DFT results

Formula, Case, Functional, Remark, Log10 of the rate constant of the reaction from the adsorbed state in s⁻¹ (250 °C)
a-HfO₂ (6.7 OH/nm²), "reaction O-[C4H12NSi]* + Hf(OiPr)4 → O-Hf(OiPr)3* + [C4H12NSi]OiPr (Hf(OiPr)4 = tetraisopropoxohafnium) at a full inhibitor layer of bis(dimethylamino)dimethylsilane (bound by SiMe2(NMe2)2 + H* → SiC4H12N* + C2H7N; 1.7 per nm²), supercell area 1.19 nm², p_gas = 10 Pa", transition-state theory on HSE06-D3(BJ)//r2SCAN+rVV10, not checked against measurements; crowded by its periodic images; one patch of a glass that a learned potential made; with estimated vibrations, -9.6